ordered Ba<sub>0.25</sub>Sr<sub>0.5</sub>Ca<sub>0.25</sub>S in No. 10 was studied in DD-r²SCANH, where its theoretical band gap equals 4.09 eV.